DFT-r2SCAN predicts that Sr$_2$GaSi$_3$ (space group P$\bar{6}$m2) has a volume of 23.3 Å3/atom.

DFT-r2SCAN predicts that Li5Al4Sn (space group P4/mmm) has a volume of 16.4 Å3/atom.

the Bethe-Salpeter equation (on r2SCAN's bands) predicts that LiB$_2$CN (space group Pbcm) has a BSE binding energy of the lowest singlet exciton of 0.215 eV, a first bright exciton energy above S$_1$ of 0.000 meV, a splitting between the lowest singlet and the first non-dark singlet of 0.000 meV and a singlet–triplet energy gap ΔE$_{ST}$ of 18.2 meV.

DFT-r2SCAN gives SrCd$_4$Ge$_3$ (space group P4/mmm) a ΔE$_f$ of -0.19 eV per atom.